First-principles data

| compound | symmetry | case | theory | remark | result |
|---|---|---|---|---|---|
| Pb2GeSi | P3m1 | on the lattice of Sn2GeSi | r²SCAN | - | DOS near E_F (about ±0.2 eV) 0.267 states/eV per atom |
| In3AlTe6 | R3 | - | MS-PBEl | - | DOS near E_F (about ±0.2 eV) 0.118 states/eV per atom |
| C₂Ga₂Mo₃V | P3m1, No. 156 | - | LDA | - | DOS near E_F (about ±0.2 eV) 0.677 states/eV per atom |
| ScGeS | P4/nmm | - | HISS | - | DOS near E_F (about ±0.2 eV) 0.233 states/eV per atom |
| CoPdAs | F-43m | on the lattice of RuPdAs | PBEsol+SOC | - | DOS near E_F (about ±0.2 eV) 0.866 states/eV per atom; largest local magnetic moment (spin contribution) 0.148 μB; maximum absolute local orbital moment 0.007 μB |
| BaCuInSn₂ | Imm2, No. 44 | - | r2SCAN+SOC | - | DOS near E_F (about ±0.2 eV) 0.278 states/eV per atom |
| NPtTi₂ | R-3m, No. 166 | - | BEEF-vdW | - | DOS near E_F (about ±0.2 eV) 0.610 states/eV per atom; average v_F 3.270 10⁵ m/s; Drude ħω_p (rms average over x, y and z) 4.003 eV; in-plane Drude plasma frequency 4.670 eV; ρ × λ (directional average) 12.47 10⁻¹⁶ Ω m²; resistivity–mean free path product in the basal plane 9.241 10⁻¹⁶ Ω m² |
| PdPtSi₂Zr₂ | P-6m2, No. 187 | - | mBEEF | doubtful: it relaxed to a cell whose proportions differ from the given one's by over 8% | DOS near E_F (about ±0.2 eV) 0.567 states/eV per atom |
| B₃N₄Sc | P-4m2, No. 115 | - | GGA-PBEsol | - | DOS near E_F (about ±0.2 eV) 0.123 states/eV per atom |
| PtSn₂Ti₆ | P-62m, No. 189 | - | optB88-vdW | - | DOS near E_F (about ±0.2 eV) 0.990 states/eV per atom |
| C₃TiV₅ | R3, No. 146 | - | r2SCAN+SOC | - | DOS near E_F (about ±0.2 eV) 0.678 states/eV per atom |
| ordered In₀.₅Al₀.₅Au | P4/mmm, No. 123 | - | GGA-PBEsol | - | DOS near E_F (about ±0.2 eV) 0.355 states/eV per atom; average v_F 10.87 10⁵ m/s; Drude ħω_p (rms average over x, y and z) 8.982 eV; in-plane Drude plasma frequency 8.630 eV; ω_p ∥ c 9.647 eV; ρ × λ (directional average) 7.771 10⁻¹⁶ Ω m² |
| ordered La₂Ga₂Se₀.₅S₀.₅ | C2/m, No. 12 | - | HISS+SOC | - | DOS near E_F (about ±0.2 eV) 0.271 states/eV per atom |
| PdSr | Cmcm, No. 63 | - | r2SCAN+D3(BJ) | - | DOS near E_F (about ±0.2 eV) 0.228 states/eV per atom; average v_F 3.151 10⁵ m/s |
| WMoAl2 | Pm | on the lattice of WMoNi2 | HSE06 | - | DOS near E_F (about ±0.2 eV) 0.348 states/eV per atom |
| NbTaAl | Imma | on the lattice of NbWAl | r²SCAN | - | DOS near E_F (about ±0.2 eV) 0.655 states/eV per atom |
| C₃W₂Zr₂ | R-3m, No. 166 | - | r²SCAN | - | DOS near E_F (about ±0.2 eV) 0.344 states/eV per atom |
| CHfN₂Ta₂ | Immm, No. 71 | - | optB88-vdW | - | DOS near E_F (about ±0.2 eV) 0.344 states/eV per atom |
| TaNb2SiC4 | P3m1 | - | rev-vdW-DF2 | - | DOS near E_F (about ±0.2 eV) 0.486 states/eV per atom |
| Ti₃W | Immm, No. 71 | - | r²SCAN | - | DOS near E_F (about ±0.2 eV) 1.246 states/eV per atom; average v_F 2.760 10⁵ m/s; Drude ħω_p (rms average over x, y and z) 4.327 eV; ρ × λ (directional average) 8.914 10⁻¹⁶ Ω m² |
| BIr | P4/nmm, No. 129 | - | PBEsol+SOC | - | DOS near E_F (about ±0.2 eV) 0.332 states/eV per atom; average v_F 5.004 10⁵ m/s |
| CHfNb | R3m, No. 160 | with the lattice vectors of TiNbC | optB88-vdW | - | DOS near E_F (about ±0.2 eV) 0.661 states/eV per atom; average v_F 3.805 10⁵ m/s |
| HfMo₂P₄Ta | Amm2, No. 38 | - | r2SCAN+SOC | - | DOS near E_F (about ±0.2 eV) 0.295 states/eV per atom |
| Cu₂MgSc | P6₃/mmc, No. 194 | - | GGA-PBEsol | - | DOS near E_F (about ±0.2 eV) 0.759 states/eV per atom; Hill-averaged shear modulus G_H 34.91 GPa; modulus of elasticity (Hill average) 92.38 GPa; C11 130.2 GPa; C12 69.34 GPa; C13 55.92 GPa |